{"formula": "first transition state in the aqueous cleavage of the Si-O bond of Si(SiH3)3-OH (a cluster model of silicon) by HF2⁻", "case": "3 further explicit waters, etchant at 1 mol/L, associative path; at this point: Si-F forms and 2 H transfers", "xc": "ωB97M-V/SMD//B3LYP-D4", "Si-O Wiberg bond order (bond to the leaving group)": 0.70, "intrinsic atomic orbital charge on the central Si [e]": 0.63, "intrinsic atomic orbital charge on the leaving O [e]": -0.86, "Si-F Wiberg bond order (forming bond)": 0.17}
{"formula": "first transition state in the aqueous cleavage of the Si-O bond of Si(OH)3-OZr(OH)3 (a cluster model of a silicate of Zr) by OH⁻", "case": "3 further explicit waters, etchant at 1 mol/L, associative path; at this point: Si-O forms", "xc": "ωB97M-V/SMD//B3LYP-D4", "Si-O Wiberg bond order (bond to the leaving group)": 0.64, "intrinsic atomic orbital charge on the central Si [e]": 1.91, "intrinsic atomic orbital charge on the leaving O [e]": -0.85, "Si-O Wiberg bond order (forming bond)": 0.23}
{"formula": "first transition state in the aqueous cleavage of the Si-O bond of Si(OH)3-OSiH3 (a cluster model of SiO2) by water (helped by H2PO4⁻)", "case": "3 further explicit waters, etchant at 1 mol/L, associative path; at this point: Si-O forms", "xc": "ωB97M-V/SMD//B3LYP-D4", "Si-O Wiberg bond order (bond to the leaving group)": 0.64, "intrinsic atomic orbital charge on the central Si [e]": 1.89, "intrinsic atomic orbital charge on the leaving O [e]": -1.03, "Si-O Wiberg bond order (forming bond)": 0.22}
{"formula": "first intermediate in the aqueous cleavage of the Si-O bond of SiF-O at a corner of the cage Si4O6, whose other corners bear H (a cluster model of SiO2) by H3PO4", "case": "3 further explicit waters, etchant at 1 mol/L, associative path; at this point: adduct", "xc": "ωB97M-V/SMD//B3LYP-D4", "Si-O Wiberg bond order (bond to the leaving group)": 0.51, "intrinsic atomic orbital charge on the central Si [e]": 1.91, "intrinsic atomic orbital charge on the leaving O [e]": -1.02}
{"formula": "first transition state in the aqueous cleavage of the Si-O bond of Si(OH)3-OGa(OH)2(H2O) (a cluster model of a silicate of Ga) by water", "case": "3 further explicit waters, in pure water, associative path; at this point: Si-O forms", "xc": "ωB97M-V/SMD//B3LYP-D4", "Si-O Wiberg bond order (bond to the leaving group)": 0.54, "intrinsic atomic orbital charge on the central Si [e]": 1.90, "intrinsic atomic orbital charge on the leaving O [e]": -0.84, "Si-O Wiberg bond order (forming bond)": 0.21}
{"formula": "intermediate (INT) along the aqueous-phase pathway for Si–O bond breaking by F⁻ in the Si(OH)2F-OSi(OH)3 cluster model of SiO2", "case": "3 further explicit waters, etchant at 1 mol/L, associative path; at this point: adduct", "xc": "ωB97M-V/SMD//B3LYP-D4", "Si-O Wiberg bond order (bond to the leaving group)": 0.67, "intrinsic atomic orbital charge on the central Si [e]": 1.95, "intrinsic atomic orbital charge on the leaving O [e]": -1.03}
{"formula": "the first transition state in the aqueous cleavage of the Si-O bond of Si(OH)F2-OSi(OH)3 (a cluster model of SiO2) by water", "case": "3 further explicit waters, in pure water, associative path; at this point: Si-O forms", "xc": "ωB97M-V/SMD//B3LYP-D4", "Si-O Wiberg bond order (bond to the leaving group)": 0.73, "intrinsic atomic orbital charge on the central Si [e]": 2.02, "intrinsic atomic orbital charge on the leaving O [e]": -1.02, "Si-O Wiberg bond order (forming bond)": 0.23}
{"formula": "first intermediate in the aqueous cleavage of the Si-O bond of Si(OH)2F-OSi(OH)3 (a cluster model of SiO2) by water (helped by F⁻)", "case": "3 further explicit waters, etchant at 1 mol/L, associative path; at this point: adduct", "xc": "ωB97M-V/SMD//B3LYP-D4", "Si-O Wiberg bond order (bond to the leaving group)": 0.68, "intrinsic atomic orbital charge on the central Si [e]": 1.93, "intrinsic atomic orbital charge on the leaving O [e]": -1.03}
{"formula": "first intermediate in the aqueous cleavage of the Si-O bond of Si(OSiH3)2F-OSiH3 (a cluster model of SiO2) by two HF", "case": "3 further explicit waters, etchant at 1 mol/L, its parts already together, associative path; at this point: adduct", "xc": "ωB97M-V/SMD//B3LYP-D4", "Si-O Wiberg bond order (bond to the leaving group)": 0.64, "intrinsic atomic orbital charge on the central Si [e]": 1.94, "intrinsic atomic orbital charge on the leaving O [e]": -0.98}
{"formula": "second intermediate in the aqueous cleavage of the Si-O bond of SiF3-OSi(OH)F2 (a cluster model of SiO2) by F⁻", "case": "3 further explicit waters, etchant at 1 mol/L, associative path; at this point: adduct", "xc": "ωB97M-V/SMD//B3LYP-D4", "Si-O Wiberg bond order (bond to the leaving group)": 0.52, "intrinsic atomic orbital charge on the central Si [e]": 1.96, "intrinsic atomic orbital charge on the leaving O [e]": -1.04}
{"formula": "first transition state in the aqueous cleavage of the Si-O bond of SiF-O at a corner of the cage Si4O6, whose other corners bear H (a cluster model of SiO2) by OH⁻", "case": "3 further explicit waters, etchant at 1 mol/L, associative path; at this point: Si-O forms and H transfer", "xc": "ωB97M-V/SMD//B3LYP-D4", "Si-O Wiberg bond order (bond to the leaving group)": 0.71, "intrinsic atomic orbital charge on the central Si [e]": 1.99, "intrinsic atomic orbital charge on the leaving O [e]": -1.01, "Si-O Wiberg bond order (forming bond)": 0.07}
{"formula": "the second intermediate in the aqueous cleavage of the Si-O bond of SiF3-OH by acid hydrolysis with H3O⁺", "case": "3 further explicit waters, etchant at 1 mol/L, associative path; at this point: adduct", "xc": "ωB97M-V/SMD//B3LYP-D4", "Si-O Wiberg bond order (bond to the leaving group)": 0.41, "intrinsic atomic orbital charge on the central Si [e]": 2.06, "intrinsic atomic orbital charge on the leaving O [e]": -0.70}